Within HSE06 hybrid DFT, Al4GaSb3Se3 (Pmm2) (remark: doubtful: it includes the strain energy of another functional's geometry) is found to have an enthalpy of mixing ΔH_mix from the Pmm2 end members Al5Sb3Se3 and Ga5Sb3Se3 of -21.22 meV atom⁻¹.